1. Sc6MnSb2 (No. 189): r2SCAN nearest-neighbour bond length d(Sc–Mn) 2.74 Å, nearest-neighbour bond length d(Sc–Sb) 2.96 Å
2. CaCo2Sn2 (No. 12): r2SCAN nearest-neighbour bond length d(Co–Sn) 2.55 Å, nearest-neighbour bond length d(Ca–Co) 3.24 Å
3. C24H30B2N2O2 (P-1): r2SCAN+rVV10 nearest-neighbour bond length d(C–H) 1.08 Å, nearest-neighbour bond length d(C–O) 1.33 Å, nearest-neighbour bond length d(C–N) 1.34 Å, nearest-neighbour C–C distance 1.38 Å, nearest-neighbour bond length d(B–O) 1.50 Å
4. Rb2InNpCl6 (No. 14): r2SCAN+U nearest-neighbour bond length d(Np–Cl) 2.75 Å, nearest-neighbour bond length d(In–Cl) 3.12 Å, nearest-neighbour bond length d(Rb–Cl) 3.28 Å
5. CaLa2ZrAs4 (No. 10): r2SCAN+rVV10 nearest-neighbour bond length d(Zr–As) 2.79 Å, nearest-neighbour bond length d(Ca–As) 2.93 Å, nearest-neighbour bond length d(La–As) 2.99 Å
6. Ca6TeSe5 (No. 12): r2SCAN+rVV10 nearest-neighbour bond length d(Ca–Se) 2.90 Å, nearest-neighbour bond length d(Ca–Te) 3.08 Å
7. K3HgF7 (Cm): r2SCAN nearest-neighbour bond length d(Hg–F) 2.09 Å, nearest-neighbour F–F distance 2.42 Å, nearest-neighbour bond length d(K–F) 2.56 Å
8. La2Pd4AuSb3 (No. 115): r2SCAN nearest-neighbour bond length d(Pd–Sb) 2.57 Å, nearest-neighbour bond length d(Pd–Au) 2.66 Å, nearest-neighbour bond length d(La–Sb) 3.47 Å
9. BaMgAu5Si2 (No. 123): r2SCAN nearest-neighbour bond length d(Au–Si) 2.40 Å, nearest-neighbour bond length d(Mg–Au) 2.80 Å, nearest-neighbour bond length d(Ba–Au) 3.31 Å
10. CoC2O4·4H2O (No. 2): r2SCAN+U+rVV10 nearest-neighbour bond length d(H–O) 0.97 Å, nearest-neighbour bond length d(C–O) 1.25 Å, nearest-neighbour bond length d(Co–O) 2.02 Å
11. La3ScAs5 (No. 193): r2SCAN nearest-neighbour bond length d(Sc–As) 2.74 Å, nearest-neighbour As–As distance 3.03 Å, nearest-neighbour bond length d(La–As) 3.04 Å
12. PbCoBr4 (No. 63): r2SCAN+U+rVV10 nearest-neighbour bond length d(Co–Br) 2.39 Å, nearest-neighbour bond length d(Pb–Br) 2.99 Å
13. Cs2RbTl3Br6 (No. 12): r2SCAN+rVV10 nearest-neighbour bond length d(Tl–Br) 3.29 Å, nearest-neighbour bond length d(Rb–Br) 3.40 Å, nearest-neighbour bond length d(Cs–Br) 3.54 Å
14. Sr3Ga2Ge3 (Cmcm): r2SCAN nearest-neighbour bond length d(Ga–Ge) 2.61 Å, nearest-neighbour bond length d(Sr–Ge) 3.06 Å, nearest-neighbour bond length d(Sr–Ga) 3.23 Å
15. WMo3Fe8 (R3m): r2SCAN nearest-neighbour Fe–Fe distance 2.39 Å, nearest-neighbour bond length d(Mo–Fe) 2.80 Å, nearest-neighbour bond length d(W–Fe) 2.80 Å
16. Ba3Cr2O7 (No. 2): r2SCAN+U nearest-neighbour bond length d(Cr–O) 1.84 Å, nearest-neighbour bond length d(Ba–O) 2.66 Å
17. Mg3Pd3AgZn2 (No. 189): r2SCAN nearest-neighbour bond length d(Mg–Zn) 2.64 Å, nearest-neighbour bond length d(Mg–Ag) 2.68 Å, nearest-neighbour bond length d(Pd–Zn) 2.75 Å
18. Rb2IBr3 (P42/nmc): r2SCAN+rVV10 nearest-neighbour bond length d(I–Br) 2.77 Å, nearest-neighbour bond length d(Rb–Br) 3.38 Å, nearest-neighbour Br–Br distance 3.41 Å
19. Ti6GaSi (P-6m2): r2SCAN nearest-neighbour Ti–Ti distance 2.73 Å, nearest-neighbour bond length d(Ti–Si) 2.77 Å, nearest-neighbour bond length d(Ti–Ga) 2.78 Å
20. La4Ni3Au (No. 25): r2SCAN nearest-neighbour Ni–Ni distance 2.73 Å, nearest-neighbour bond length d(La–Ni) 2.82 Å, nearest-neighbour bond length d(Ni–Au) 2.84 Å
21. YMgInGe2 (No. 156): r2SCAN nearest-neighbour bond length d(Mg–Ge) 2.67 Å, nearest-neighbour bond length d(In–Ge) 2.72 Å, nearest-neighbour bond length d(Y–Ge) 2.99 Å
22. MgPdF6 (No. 163): r2SCAN nearest-neighbour bond length d(Pd–F) 1.92 Å, nearest-neighbour bond length d(Mg–F) 2.00 Å
23. SrGe(AsO4)2 (No. 12): r2SCAN nearest-neighbour bond length d(As–O) 1.65 Å, nearest-neighbour bond length d(Ge–O) 1.84 Å, nearest-neighbour bond length d(Sr–O) 2.57 Å
24. PtAu(SO4)2 (No. 12): r2SCAN nearest-neighbour bond length d(S–O) 1.45 Å, nearest-neighbour bond length d(Pt–O) 2.02 Å, nearest-neighbour bond length d(Au–O) 2.04 Å
25. Gd2TeSe2 (No. 71): r2SCAN+rVV10 nearest-neighbour bond length d(Gd–Se) 2.86 Å, nearest-neighbour bond length d(Gd–Te) 3.08 Å
26. RbPuSnBr6 (No. 1): r2SCAN+rVV10 nearest-neighbour bond length d(Pu–Br) 2.84 Å, nearest-neighbour bond length d(Sn–Br) 2.86 Å, nearest-neighbour bond length d(Rb–Br) 3.33 Å
27. C5H7BClNO2 (No. 7): r2SCAN+rVV10 nearest-neighbour bond length d(H–O) 0.98 Å, nearest-neighbour bond length d(H–N) 1.04 Å, nearest-neighbour bond length d(C–H) 1.08 Å, nearest-neighbour bond length d(B–O) 1.36 Å, nearest-neighbour C–C distance 1.38 Å, nearest-neighbour bond length d(H–Cl) 2.09 Å
28. Ra2YbSnO6 (No. 225): r2SCAN nearest-neighbour bond length d(Sn–O) 2.08 Å, nearest-neighbour bond length d(Yb–O) 2.17 Å, nearest-neighbour bond length d(Ra–O) 3.01 Å
29. Ta3Nb4Au2 (No. 12): r2SCAN nearest-neighbour bond length d(Ta–Nb) 2.78 Å, nearest-neighbour bond length d(Ta–Au) 2.86 Å
30. Na3TcN3 (No. 14): r2SCAN nearest-neighbour bond length d(Tc–N) 1.76 Å, nearest-neighbour bond length d(Na–N) 2.32 Å
31. BaSr2Pt7B2 (R-3m): r2SCAN nearest-neighbour bond length d(Pt–B) 2.18 Å, nearest-neighbour Pt–Pt distance 2.79 Å, nearest-neighbour bond length d(Ba–Pt) 3.20 Å, nearest-neighbour bond length d(Sr–Pt) 3.30 Å
32. Zn2Ga4Al (R-3m): r2SCAN nearest-neighbour bond length d(Zn–Ga) 2.59 Å, nearest-neighbour bond length d(Ga–Al) 2.84 Å, nearest-neighbour Ga–Ga distance 2.84 Å